Ba2HFI2 [P-4m2] by PET-MAD-S 1.6+D3(BJ) (machine-learned potential) (remark: without LO-TO splitting) → top zone-centre optical mode 765 1/cm
Bi3AlSe6 [R3m, rhombohedral] by r²SCAN+D3(BJ) → ΔE_f -0.5 eV/atom
Sc2Co2MnRuGe4 [C222] by r2SCAN (remark: not the ground state) → ΔE_f -0.5 eV/atom
ordered Ba2Se0.5S2.5 [Cm, monoclinic] by LDA → theoretical E_g^dir 1.909 eV
InGa3PSb3 [P3m1, trigonal], -2% [1-100] uniaxial strain by r2SCAN → mean lateral strain ε_lat 0.498 %
Ti6MoWCo4 [I4/mmm] by HISS → density of states N(E) averaged over approximately E_F ± 0.4 eV 0.516 states/eV per atom, Γ-point frequency of the computational cell's topmost phonon branch 337.9 1/cm
Nb3CrMo4 [P4/mmm, tetragonal], same cell size and shape as Nb3TiMo4 by rMS-RPBEl → density of states N(E) averaged over approximately E_F ± 0.2 eV 0.556 states/eV per atom
SiSSe [C2/m, monoclinic] by r²SCAN+D3(BJ) → unit-cell edge length a 11.29 Å, unit cell dimension b 5.674 Å, lattice constant c 5.643 Å, crystal density 2.945 g/cc, mean nearest-neighbor separation 2.181 Å, lattice angle β of the conventional cell 119.8 degrees; vs experiment: SiSSe (phase not stated): density 2.67 g/cm³ (orthorhombic, shock-synthesised, X-ray density)
Ag2FeSiS4 [Fmm2, orthorhombic] by HSE06 → ΔE_f -0.6 eV/atom
CsRb2LuI6 [R3] by r²SCAN+D3(BJ) (remark: doubtful) → conduction-band effective mass 2.13 m_e
Hf2Zr2S3Se5 [P3m1, trigonal] by r²SCAN+D3(BJ) (remark: without LO-TO splitting) → top zone-centre optical mode 326 1/cm
ZrTiGe2O8 [I-4, tetragonal] by HSE06 → theoretical band gap 4.3 eV